r2SCAN run on Ba2Zn2SnSi (space group P-6m2) finished: optical absorption per unit volume of a small spherical particle in water between 400 and 700 nm = 14 μm²/μm³, optical absorption per unit volume of a small spherical particle in water between 700 and 1350 nm = 4.6 μm²/μm³
r2SCAN run on HfIr7 (space group Fm-3m) finished: optical absorption per unit volume of a small spherical particle in water between 400 and 700 nm = 11 μm²/μm³, optical absorption per unit volume of a small spherical particle in water between 700 and 1350 nm = 2.8 μm²/μm³